Simulation summary

crystal	symmetry	case	theory	directional harmonic mean hole mass ⟨1/mh*⟩⁻¹ [m0]
C8H12O4	P-1	at 8 GPa	TASK	1.908